First-principles data

DFT-r2SCAN run on Fe7Ga (space group I4/mmm) finished: absorption cross section per particle volume (C_abs/V) for a small sphere immersed in water, 400 to 700 nm = 16 μm²/μm³, absorption cross section per particle volume (C_abs/V) for a small sphere immersed in water, 700 to 1350 nm = 5.1 μm²/μm³
DFT-r2SCAN run on CrRuZn (space group I4mm, #107) finished: absorption cross section per particle volume (C_abs/V) for a small sphere immersed in water, 400 to 700 nm = 9.4 μm²/μm³, absorption cross section per particle volume (C_abs/V) for a small sphere immersed in water, 700 to 1350 nm = 3.4 μm²/μm³
DFT-r2SCAN run on CaPtAl11 (space group C2/m) finished: absorption cross section per particle volume (C_abs/V) for a small sphere immersed in water, 400 to 700 nm = 7.1 μm²/μm³, absorption cross section per particle volume (C_abs/V) for a small sphere immersed in water, 700 to 1350 nm = 1.9 μm²/μm³
r²SCAN+rVV10 run on Y4SbTe3 (space group I4/mmm, #139) finished: absorption cross section per particle volume (C_abs/V) for a small sphere immersed in water, 400 to 700 nm = 14 μm²/μm³, absorption cross section per particle volume (C_abs/V) for a small sphere immersed in water, 700 to 1350 nm = 25 μm²/μm³
DFT-r2SCAN run on Hf4C2SbS (space group P-6m2, #187) finished: absorption cross section per particle volume (C_abs/V) for a small sphere immersed in water, 400 to 700 nm = 19 μm²/μm³, absorption cross section per particle volume (C_abs/V) for a small sphere immersed in water, 700 to 1350 nm = 4.9 μm²/μm³
DFT-r2SCAN run on Sc2Cu2Sn (space group Cmmm) finished: absorption cross section per particle volume (C_abs/V) for a small sphere immersed in water, 400 to 700 nm = 18 μm²/μm³, absorption cross section per particle volume (C_abs/V) for a small sphere immersed in water, 700 to 1350 nm = 6.5 μm²/μm³
DFT-r2SCAN run on Ca2PdAl3 (space group R-3m, #166) finished: absorption cross section per particle volume (C_abs/V) for a small sphere immersed in water, 400 to 700 nm = 28 μm²/μm³, absorption cross section per particle volume (C_abs/V) for a small sphere immersed in water, 700 to 1350 nm = 4.9 μm²/μm³
DFT-r2SCAN run on Y4Mg3Ni2 (space group P2/m, #10) finished: absorption cross section per particle volume (C_abs/V) for a small sphere immersed in water, 400 to 700 nm = 22 μm²/μm³, absorption cross section per particle volume (C_abs/V) for a small sphere immersed in water, 700 to 1350 nm = 6.8 μm²/μm³
DFT-r2SCAN run on Ca3Ir4Ge4 (space group I-43m, #217) finished: absorption cross section per particle volume (C_abs/V) for a small sphere immersed in water, 400 to 700 nm = 17 μm²/μm³, absorption cross section per particle volume (C_abs/V) for a small sphere immersed in water, 700 to 1350 nm = 8.1 μm²/μm³
DFT-r2SCAN run on AgBiVO5 (space group C2/c) finished: absorption cross section per particle volume (C_abs/V) for a small sphere immersed in water, 400 to 700 nm = 6.0 μm²/μm³, absorption cross section per particle volume (C_abs/V) for a small sphere immersed in water, 700 to 1350 nm = 10 μm²/μm³
DFT-r2SCAN run on IrAg2Ga8 (space group C2/m, #12) finished: absorption cross section per particle volume (C_abs/V) for a small sphere immersed in water, 400 to 700 nm = 10 μm²/μm³, absorption cross section per particle volume (C_abs/V) for a small sphere immersed in water, 700 to 1350 nm = 3.2 μm²/μm³
DFT-r2SCAN run on Ba2Ni2Ga3 (space group C2/m) finished: absorption cross section per particle volume (C_abs/V) for a small sphere immersed in water, 400 to 700 nm = 20 μm²/μm³, absorption cross section per particle volume (C_abs/V) for a small sphere immersed in water, 700 to 1350 nm = 6.9 μm²/μm³